DFT-r2SCAN predicts that Ta7B2 (C2/m) has a calculated bandgap of 0.00 eV. DFT-r2SCAN gives Sr3V4O12 (Im-3m) a volume of 11.4 Å³ per atom. r²SCAN+rVV10 predicts that vanadium phosphorus trisulfide (VPS₃) (No. 148) has a formation energy of -0.79 eV atom⁻¹. r²SCAN+rVV10 gives the (1 1 1) facet of carbon dioxide phase I a surface energy γ of 0.13 J/m^2. r²SCAN+rVV10 predicts that K18SbP5 (P-6m2) has a crystal density of 1.91 g/cm³, an energy relative to the most stable decomposition products of 8 meV atom⁻¹ and a cohesive energy of 1.94 eV atom⁻¹. r²SCAN+rVV10 predicts that Si₂CO₆ (No. 87) has a formation energy of -2.47 eV atom⁻¹. DFT-r2SCAN predicts that Ba₈Sc₂Cr₄Hf₅Ge₂V₂O₂₀ (No. 123) has a volume of 15.6 Å³ per atom. DFT-r2SCAN predicts that Bi₄RhScBa₃ (No. 19) has a formation energy of -0.81 eV atom⁻¹.